formula & space group & case & theory & result \\
\hline
L10 FePt & P4/mmm & Zn substituting for Fe, 25% Zn & MS0 & density of states within about 0.4 eV of the Fermi level 0.544 states/eV per atom; spin polarisation near the Fermi level -43.29 %; net spin moment of the cell 10.76 μB; largest spin moment on one atom 3.272 μB \\
hexagonal-diamond Ge & P63/mmc & Pt substituting for Ge, 1 in 36 & r2SCAN & calculated gap between filled and empty levels 0.000 eV \\